At the r2SCAN meta-GGA level, a (312)-oriented GaHf2 surface (space group #140) shows a specific surface energy of 2.02 J/m².
At the r2SCAN meta-GGA level, a (100)-oriented Fe5Ni7 surface (space group #12) shows a specific surface energy of 2.50 J/m².
According to r2SCAN meta-GGA, a (02-21)-oriented Al2NbTi3 surface (space group #164) has a specific surface energy of 2.33 J/m².
At the r2SCAN meta-GGA level, a (100)-oriented AgLi2Sb surface (space group #216) shows a specific surface energy of 0.69 J/m².
According to r2SCAN meta-GGA, a (001)-oriented stannite-type CuGaS4Zn2 surface has a specific surface energy of 0.77 J/m².
According to r2SCAN meta-GGA, a (11-1)-oriented CoO4Te surface (space group #14) has a specific surface energy of 0.78 J/m².
At the r2SCAN meta-GGA level, the (201) surface of Hg2Ge2As3P (space group C2) shows a specific surface energy of 0.49 J/m².
At the r2SCAN meta-GGA level, a (001)-oriented RhZr5 surface (space group #63) shows a specific surface energy of 1.75 J/m².
At the r2SCAN+rVV10 level, a (100)-oriented O7PbTi3 surface (space group #11) shows a specific surface energy of 0.86 J/m².
According to r2SCAN meta-GGA, the (103) surface of LiLaNi (space group Pnma) (no spin) has a specific surface energy of 0.79 J/m².
At the r2SCAN meta-GGA level, a (121)-oriented Co4Fe surface (space group #87) shows a specific surface energy of 2.53 J/m².
According to r2SCAN meta-GGA, the (210) surface of MnGa2 (space group P-1) has a specific surface energy of 0.94 J/m².
At the r2SCAN meta-GGA level, a (111)-oriented CrRhTi2 surface (space group #225) shows a specific surface energy of 2.10 J/m².
At the r2SCAN+rVV10 level, a (10-2)-oriented NH4HCO2 surface (space group #7) (remark: may be polar) shows a specific surface energy of 0.41 J/m².
According to r2SCAN meta-GGA, a (0001)-oriented Al2As2O7Sr surface (space group #148) has a specific surface energy of 0.79 J/m².
At the r2SCAN+rVV10 level, a (110)-oriented AsCl3 surface (space group #19) shows a specific surface energy of 0.13 J/m².
According to r2SCAN meta-GGA, a (301)-oriented B2ReTi2 surface (space group #127) has a specific surface energy of 3.64 J/m².
According to r2SCAN meta-GGA, a (0001)-oriented Co8Fe3Ga4Hf surface (space group #166) has a specific surface energy of 2.17 J/m².
According to r2SCAN meta-GGA, the (11-23) surface of Zr2Fe3Si (space group P63/mmc) has a specific surface energy of 2.43 J/m².
At the r2SCAN+rVV10 level, a (011)-oriented H3O6P2Rb surface (space group #2) shows a specific surface energy of 0.34 J/m².
According to r2SCAN+rVV10, a (001)-oriented AsInTe3 surface (space group #11) has a specific surface energy of 0.17 J/m².
According to r2SCAN meta-GGA, a (111)-oriented CuGe4Zr2 surface (space group #63) has a specific surface energy of 1.54 J/m².
According to r2SCAN+rVV10, a (0001)-oriented KLiO4S surface (space group #159) (remark: may be polar) has a specific surface energy of 0.57 J/m².
According to r2SCAN meta-GGA, the (111) surface of ThRuSi2 (space group P21/m) has a specific surface energy of 1.49 J/m².
According to r2SCAN meta-GGA, a (001)-oriented Hf2Ni surface (space group #140) (without spin polarization) has a specific surface energy of 2.18 J/m².
According to r2SCAN meta-GGA, a (100)-oriented H10Mg3Sr2 surface (space group #12) (alt. termination) has a specific surface energy of 0.71 J/m².
At the r2SCAN+rVV10 level, a (001)-oriented PbCl2-type BaBrCl surface shows a specific surface energy of 0.30 J/m².
According to r2SCAN+rVV10, a (10-14) slab of pilsenite (Bi4Te3) has a specific surface energy of 0.50 J/m².
At the r2SCAN meta-GGA level, a (100)-oriented S2Y surface (space group #14) shows a specific surface energy of 0.62 J/m².
According to r2SCAN meta-GGA, a (20-21)-oriented Co3Mn2Si surface (space group #194) has a specific surface energy of 2.25 J/m².
At the r2SCAN meta-GGA level, a (10-10)-oriented BPt2Y surface (space group #180) shows a specific surface energy of 1.83 J/m².
At the r2SCAN meta-GGA level, a (01-18)-oriented C4Ta3Zr surface (space group #166) shows a specific surface energy of 1.73 J/m².